Simulation summary

a Si vacancy with N in place of C beside it near the interface of nitrided SiO2 on the polar faces of 4H-SiC (3.2 Å into the 4H-SiC from interface 1 (4H-SiC Si face (0001), SiO2 nitrided)) was studied in TASK (remark: one site in one model; shallow levels aren't counted; the defect moves or rebonds away from this site; includes a wider rearrangement of the stack; its rebonding leaves an atom further out short of a bond; a broken-symmetry spin state), where its stable charge with the Fermi level at the VBM of 4H-SiC equals 3 e and its stable charge with the Fermi level at the CBM of 4H-SiC equals -3 e.